First-principles data

The Al_i defect in 3C-SiC (space group No. 216) (net charge +3 per defect, number density 1 x 10^20/cm^3, scattering by free charge carriers excluded) was studied in r2SCAN + T-matrix and Boltzmann transport (remark: this method missed its lab check on dopants that give free carriers; the defect's scattering is probably a little low), where its average defect scattering rate of 2 THz phonons from the force-constant difference alone equals 0.070 ns⁻¹, its average defect scattering rate of 3 THz phonons from the force-constant difference alone equals 0.41 ns⁻¹, its average defect scattering rate of 4 THz phonons from the force-constant difference alone equals 1.5 ns⁻¹, its average defect scattering rate of 6 THz phonons from the force-constant difference alone equals 9.9 ns⁻¹, its average defect scattering rate of 8 THz phonons from the force-constant difference alone equals 69 ns⁻¹ and its average defect scattering rate of 12 THz phonons from the force-constant difference alone equals 190 ns⁻¹.
Within HSE06 (partly with r2SCAN force constants) + T-matrix and Boltzmann transport, the Au_Ga defect in β-Ga2O3 (space group No. 12) (octahedrally coordinated Ga site, q = +2, defect density 1e20 cm⁻³, without phonon-carrier scattering) (remark: the same calculation in r2SCAN missed its lab check on dopants that give free carriers; the defect's scattering is probably a little low) is found to have an average defect scattering rate of 1.5 THz phonons from the force-constant difference alone of 1.1 ns⁻¹, an average defect scattering rate of 2 THz phonons from the force-constant difference alone of 5.8 ns⁻¹, an average defect scattering rate of 3 THz phonons from the force-constant difference alone of 28 ns⁻¹, an average defect scattering rate of 4 THz phonons from the force-constant difference alone of 57 ns⁻¹ and an average defect scattering rate of 6 THz phonons from the force-constant difference alone of 75 ns⁻¹.